Relaxed structures from a DFT study of CH adsorbed on Si-terminated Mo3Si(110) precovered with 11.8 N per nm²

They can include metastable forms and reference structures, such as a clean host or a free molecule. Learned potentials proposed many of the starting structures, and made any amorphous part.

A slab (CHMo48N16Si24), relaxed in rev-vdW-DF2 with the first 32 atoms held:
90
Lattice="11.9807 0 0 -3.9936 11.2955 0 0 0 22.5" pbc="T T F"
Si 5.99 0 6
Si 9.984 1.412 6
Si 1.997 2.824 6
Si 5.99 4.236 6
Si -1.997 5.648 6
Si 1.997 7.06 6
Si 5.99 8.472 6
Si -1.997 9.884 6
Mo 0.499 0.706 6.865
Mo 3.494 0.706 6.865
Mo -0.499 3.53 6.865
Mo 8.486 3.53 6.865
Mo 4.493 6.354 6.865
Mo 7.488 6.354 6.865
Mo 0.499 9.178 6.865
Mo 3.494 9.178 6.865
Mo 7.987 0.706 7.729
Mo 5.99 2.118 7.729
Mo 3.994 3.53 7.729
Mo 1.997 4.942 7.729
Mo 0 6.354 7.729
Mo -1.997 7.766 7.729
Mo 7.987 9.178 7.729
Mo 5.99 10.589 7.729
Mo 1.498 2.118 8.594
Mo 10.483 2.118 8.594
Mo 6.489 4.942 8.594
Mo 9.485 4.942 8.594
Mo 2.496 7.766 8.594
Mo 5.491 7.766 8.594
Mo -1.498 10.589 8.594
Mo 1.498 10.589 8.594
Si 3.971 1.46 9.426
Si 7.992 2.78 9.394
Si 3.88 5.622 9.444
Si 7.985 7.072 9.399
Si 4.043 9.907 9.374
Si 7.968 11.197 9.443
Si 0.031 4.303 9.471
Si -0.017 8.476 9.482
Mo 6.561 0.753 10.3
Mo 5.481 3.463 10.294
Mo 9.499 0.63 10.383
Mo -1.442 6.369 10.395
Mo 2.551 3.636 10.533
Mo 1.361 6.339 10.532
Mo -2.503 8.928 10.586
Mo 6.605 9.092 10.694
Mo 1.938 0.69 10.989
Mo -0.017 2.263 10.981
Mo 5.977 6.28 10.954
Mo 4.038 7.804 10.956
Mo 2.04 9.235 11.046
Mo 9.859 3.483 11.082
Mo 7.906 4.874 11.052
Mo 0.052 10.698 11.071
Mo 4.454 2.136 12.04
N -2.064 7.396 12.022
Mo 7.393 2.16 12.142
N 8.135 9.219 12.136
Mo 4.328 10.574 12.071
Mo 7.717 11.101 12.141
Mo 3.931 5.233 12.181
N 5.169 8.853 12.385
Mo -0.386 8.352 12.542
Mo -0.137 4.876 12.621
N 0.882 6.603 12.597
Mo 7.886 7.289 12.609
N 2.996 3.447 12.835
Si 1.718 2.315 12.902
Si 6.181 4.452 13.041
Si 2.379 7.434 13.031
Si 1.929 10.715 13.139
N 4.426 0.281 13.163
Si 10.678 1.76 13.185
N 9.242 2.733 13.212
N 0.113 2.913 13.171
N 1.574 0.591 13.272
N 7.818 5.196 13.261
N 1.645 9.002 13.274
Si -1.112 10.781 13.332
N 7.416 0.235 13.435
N 6.002 2.762 13.423
Si 9.328 4.442 13.404
Si 5.285 7.403 13.379
N -1.257 5.172 14.019
C 3.709 6.676 14.009
N -1.103 9.227 13.983
N 6.838 7.559 14.081
H 3.616 6.285 15.03

A slab (CHMo48N16Si24), relaxed in rev-vdW-DF2 with the first 32 atoms held:
90
Lattice="11.9807 0 0 -3.9936 11.2955 0 0 0 22.5" pbc="T T F"
Si 5.99 0 6
Si 9.984 1.412 6
Si 1.997 2.824 6
Si 5.99 4.236 6
Si -1.997 5.648 6
Si 1.997 7.06 6
Si 5.99 8.472 6
Si -1.997 9.884 6
Mo 0.499 0.706 6.865
Mo 3.494 0.706 6.865
Mo -0.499 3.53 6.865
Mo 8.486 3.53 6.865
Mo 4.493 6.354 6.865
Mo 7.488 6.354 6.865
Mo 0.499 9.178 6.865
Mo 3.494 9.178 6.865
Mo 7.987 0.706 7.729
Mo 5.99 2.118 7.729
Mo 3.994 3.53 7.729
Mo 1.997 4.942 7.729
Mo 0 6.354 7.729
Mo -1.997 7.766 7.729
Mo 7.987 9.178 7.729
Mo 5.99 10.589 7.729
Mo 1.498 2.118 8.594
Mo 10.483 2.118 8.594
Mo 6.489 4.942 8.594
Mo 9.485 4.942 8.594
Mo 2.496 7.766 8.594
Mo 5.491 7.766 8.594
Mo -1.498 10.589 8.594
Mo 1.498 10.589 8.594
Si 3.976 1.456 9.417
Si 8.016 2.776 9.413
Si 3.875 5.634 9.439
Si 8.022 7.077 9.417
Si 4.035 9.913 9.374
Si 7.969 11.233 9.428
Si 0.011 4.319 9.49
Si -0.009 8.452 9.509
Mo 6.555 0.749 10.301
Mo 5.471 3.456 10.293
Mo 9.506 0.618 10.398
Mo -1.509 6.451 10.431
Mo -2.534 9.103 10.442
Mo 2.546 3.617 10.483
Mo 1.368 6.308 10.578
Mo 6.635 9.155 10.602
Mo 5.999 6.282 10.899
Mo 1.946 0.739 10.984
Mo -0.096 2.172 10.993
Mo 4.085 7.833 10.974
Mo 0.047 10.713 11.04
Mo 7.899 4.852 11.079
Mo 2.037 9.216 11.054
Mo 9.844 3.528 11.176
Mo 4.443 2.137 12.055
Mo 3.929 5.245 12.134
N 8.169 9.158 12.068
Mo 4.3 10.56 12.087
Mo 7.348 2.139 12.166
N 5.281 8.91 12.341
N -1.807 6.718 12.419
Mo 8.14 7.208 12.366
Mo 7.69 11.042 12.411
Mo -0.389 8.24 12.555
N 1.045 6.433 12.667
N 2.972 3.49 12.771
Si 1.637 2.43 12.869
Si 6.116 4.428 13.009
Mo -0.531 5.265 12.983
Si 2.462 7.434 13.034
Si 1.885 10.687 13.121
N 4.399 0.261 13.162
N 1.577 0.676 13.239
N 0.055 3.087 13.186
Si 5.504 7.395 13.218
Si -1.158 10.809 13.246
Si 10.672 1.961 13.283
N 9.13 2.712 13.311
N 7.717 5.26 13.312
N 1.566 8.95 13.251
N 7.356 0.212 13.443
N 5.956 2.759 13.468
Si 9.138 4.386 13.661
N -1.209 9.227 13.849
N 10.793 0.365 13.873
C 3.876 6.743 13.952
N -1.491 4.973 14.508
H 3.829 6.355 14.977

A slab (CHMo48N16Si24), relaxed in rev-vdW-DF2 with the first 32 atoms held:
90
Lattice="11.9807 0 0 -3.9936 11.2955 0 0 0 22.5" pbc="T T F"
Si 5.99 0 6
Si 9.984 1.412 6
Si 1.997 2.824 6
Si 5.99 4.236 6
Si -1.997 5.648 6
Si 1.997 7.06 6
Si 5.99 8.472 6
Si -1.997 9.884 6
Mo 0.499 0.706 6.865
Mo 3.494 0.706 6.865
Mo -0.499 3.53 6.865
Mo 8.486 3.53 6.865
Mo 4.493 6.354 6.865
Mo 7.488 6.354 6.865
Mo 0.499 9.178 6.865
Mo 3.494 9.178 6.865
Mo 7.987 0.706 7.729
Mo 5.99 2.118 7.729
Mo 3.994 3.53 7.729
Mo 1.997 4.942 7.729
Mo 0 6.354 7.729
Mo -1.997 7.766 7.729
Mo 7.987 9.178 7.729
Mo 5.99 10.589 7.729
Mo 1.498 2.118 8.594
Mo 10.483 2.118 8.594
Mo 6.489 4.942 8.594
Mo 9.485 4.942 8.594
Mo 2.496 7.766 8.594
Mo 5.491 7.766 8.594
Mo -1.498 10.589 8.594
Mo 1.498 10.589 8.594
Si 3.98 1.464 9.427
Si 7.988 2.778 9.398
Si 7.979 7.082 9.389
Si 4.033 9.908 9.369
Si 7.982 11.199 9.433
Si 0.021 4.291 9.498
Si 3.873 5.611 9.454
Si -0.013 8.474 9.49
Mo 6.568 0.764 10.302
Mo 5.477 3.471 10.295
Mo 9.502 0.605 10.362
Mo -1.49 6.402 10.398
Mo 1.377 6.341 10.536
Mo 2.52 3.627 10.588
Mo -2.487 8.966 10.561
Mo 6.611 9.131 10.664
Mo 1.97 0.703 10.983
Mo -0.063 2.149 11.002
Mo 7.94 4.907 11.018
Mo 5.977 6.279 10.955
Mo 4.058 7.817 10.963
Mo 9.858 3.471 11.052
Mo 2.057 9.248 11.052
Mo 0.06 10.713 11.082
N -2.062 7.433 12.04
Mo 4.482 2.164 12.067
Mo 7.4 2.201 12.143
N 8.165 9.263 12.11
Mo 4.342 10.603 12.107
Mo 0.04 4.802 12.206
Mo 3.931 5.24 12.181
N 5.126 8.863 12.408
Mo 7.653 11.082 12.392
Mo 7.885 7.332 12.578
Mo -0.395 8.383 12.564
N 0.772 6.625 12.682
Si 1.705 2.332 12.899
N 3.01 3.438 12.857
Si 6.305 4.533 13.034
Si 2.321 7.413 13.024
Si 1.946 10.738 13.133
N 4.45 0.309 13.185
N 9.239 2.93 13.189
N 0.107 2.96 13.192
N 7.974 5.263 13.158
N 1.594 0.596 13.252
Si 10.626 1.973 13.256
N 1.666 9.019 13.27
Si -1.084 10.804 13.343
N 7.408 0.304 13.427
N 6.034 2.853 13.429
Si 9.611 4.666 13.394
Si 5.263 7.403 13.382
N 10.681 0.368 13.828
C 3.68 6.667 13.992
N -1.092 9.257 14.01
N 6.831 7.547 14.053
H 3.574 6.264 15.007

A slab (Mo48N16Si24), relaxed in rev-vdW-DF2 with the first 32 atoms held:
88
Lattice="11.9807 0 0 -3.9936 11.2955 0 0 0 22.5" pbc="T T F"
Si 5.99 0 6
Si 9.984 1.412 6
Si 1.997 2.824 6
Si 5.99 4.236 6
Si -1.997 5.648 6
Si 1.997 7.06 6
Si 5.99 8.472 6
Si -1.997 9.884 6
Mo 0.499 0.706 6.865
Mo 3.494 0.706 6.865
Mo -0.499 3.53 6.865
Mo 8.486 3.53 6.865
Mo 4.493 6.354 6.865
Mo 7.488 6.354 6.865
Mo 0.499 9.178 6.865
Mo 3.494 9.178 6.865
Mo 7.987 0.706 7.729
Mo 5.99 2.118 7.729
Mo 3.994 3.53 7.729
Mo 1.997 4.942 7.729
Mo 0 6.354 7.729
Mo -1.997 7.766 7.729
Mo 7.987 9.178 7.729
Mo 5.99 10.589 7.729
Mo 1.498 2.118 8.594
Mo 10.483 2.118 8.594
Mo 6.489 4.942 8.594
Mo 9.485 4.942 8.594
Mo 2.496 7.766 8.594
Mo 5.491 7.766 8.594
Mo -1.498 10.589 8.594
Mo 1.498 10.589 8.594
Si 3.979 1.468 9.43
Si 7.977 2.778 9.398
Si 7.979 7.08 9.38
Si 4.032 9.908 9.371
Si 7.985 11.202 9.434
Si 0.02 4.264 9.489
Si 3.877 5.607 9.463
Si -0.012 8.476 9.476
Mo 6.562 0.77 10.299
Mo 5.452 3.482 10.314
Mo 9.495 0.596 10.362
Mo -1.49 6.39 10.37
Mo 1.395 6.305 10.491
Mo -2.484 8.966 10.542
Mo 2.523 3.647 10.62
Mo 6.611 9.124 10.675
Mo 5.99 6.293 10.944
Mo 1.983 0.716 10.989
Mo -0.067 2.134 11.004
Mo 7.924 4.897 11.025
Mo 4.07 7.825 10.969
Mo 2.065 9.227 11.042
Mo 9.838 3.454 11.055
Mo 0.069 10.704 11.075
N -2.05 7.432 12.008
Mo 4.468 2.15 12.085
N 8.188 9.268 12.098
Mo 4.346 10.578 12.113
Mo 7.394 2.179 12.158
Mo -0.001 4.749 12.175
Mo 3.951 5.423 12.339
N 5.119 8.84 12.447
Mo 7.662 11.08 12.391
Mo -0.41 8.39 12.546
N 0.634 6.597 12.574
Mo 7.913 7.341 12.57
N 3.019 3.501 12.846
Si 1.721 2.363 12.897
Si 2.258 7.235 12.931
Si 6.265 4.524 13.058
Si 1.952 10.653 13.132
N 4.477 0.274 13.191
N 0.1 2.938 13.194
N 9.226 2.903 13.198
N 7.937 5.246 13.159
N 1.716 8.902 13.246
N 1.606 0.617 13.256
Si 10.621 1.955 13.262
Si 5.348 7.319 13.342
Si -1.079 10.815 13.337
N 7.397 0.264 13.428
N 6.027 2.841 13.426
Si 9.574 4.643 13.399
N 10.68 0.348 13.828
N 6.897 7.595 14.05
N -1.082 9.261 14.001
